TaTiC<sub>2</sub> (space group R-3m, rhombohedral) (with the lattice vectors of ZrTaC<sub>2</sub>) was studied in r2SCAN, where its electronic density of states near the Fermi level (within about 0.2 eV) equals 0.330 states/eV per atom and its average Fermi velocity equals 6.402 10⁵ m/s.
ThHg2 (space group P63/mmc) (-1.2% biaxial strain in the (10-10) plane) was studied in WC, where its electronic density of states near the Fermi level (within about 0.2 eV) equals 0.463 states/eV per atom.
Within r2SCAN, MoSiC2 (space group P3m1) (+1.5% uniaxial strain along [0001]) is found to have an electronic density of states near the Fermi level (within about 0.2 eV) of 0.274 states/eV per atom, an average Fermi velocity of 3.801 10⁵ m/s, an E<sub>strained</sub> − E<sub>unstrained</sub> of 3.350 meV atom⁻¹ and a uniaxial stress σ (positive in tension) of 5.982 GPa.
AuIn4 (space group C2/m) (+2% biaxial strain in the (100) plane) was studied in MS2, where its electronic density of states near the Fermi level (within about 0.2 eV) equals 0.410 states/eV per atom.
Within PBE, Si2CGe (space group Cm) (-2% biaxial strain in the (010) plane) (remark: doubtful: the k-mesh, or the interpolation on it, may be too coarse) is found to have an electronic density of states near the Fermi level (within about 0.2 eV) of 0.177 states/eV per atom.
Ta<sub>3</sub>WSi<sub>2</sub>Ge<sub>2</sub> (space group Pm, monoclinic) was studied in r2SCAN, where its electronic density of states near the Fermi level (within about 0.2 eV) equals 0.409 states/eV per atom.
Co2RhPt (space group P3m1) was studied in PBEsol, where its electronic density of states near the Fermi level (within about 0.2 eV) equals 1.117 states/eV per atom, its spin polarisation in the vicinity of the Fermi level equals -25.62 % and its largest single-site spin moment (m<sub>max</sub>) equals 1.938 μ_B.
Ni<sub>2</sub>Co<sub>2</sub>GeSi<sub>3</sub> (space group Pm, monoclinic) (+2.4% biaxial strain parallel to (001), zero out-of-plane strain) was studied in r2SCAN, where its electronic density of states near the Fermi level (within about 0.2 eV) equals 0.359 states/eV per atom.
Cd5Ga3 (space group Pmmm) (+1% biaxial strain in the (010) plane) was studied in PBEsol (remark: doubtful), where its electronic density of states near the Fermi level (within about 0.2 eV) equals 0.337 states/eV per atom and its E<sub>strained</sub> − E<sub>unstrained</sub> equals 0.833 meV atom⁻¹.
MoLa<sub>2</sub>N<sub>2</sub>O<sub>2</sub> (space group P-6m2, hexagonal) (external pressure of 10 GPa) was studied in LAK, where its electronic density of states near the Fermi level (within about 0.2 eV) equals 0.122 states/eV per atom and its largest single-site spin moment (m<sub>max</sub>) equals 1.223 μ_B.
Ga<sub>2</sub>MnLa (space group P4/mmm, tetragonal) (-2.4% biaxial strain parallel to (001)) was studied in PBEsol, where its electronic density of states near the Fermi level (within about 0.2 eV) equals 0.889 states/eV per atom, its spin polarisation in the vicinity of the Fermi level equals -42.62 %, its largest single-site spin moment (m<sub>max</sub>) equals 3.052 μ_B, its E<sub>strained</sub> − E<sub>unstrained</sub> equals 5.543 meV atom⁻¹ and its half-trace of the in-plane stress tensor (compression negative) equals -1.299 GPa.
Within PBE, Ti<sub>3</sub>ZrSi<sub>3</sub>Ge (space group Pm, monoclinic) (with the lattice vectors of NbTi<sub>3</sub>Si<sub>3</sub>Ge) is found to have an electronic density of states near the Fermi level (within about 0.2 eV) of 0.322 states/eV per atom.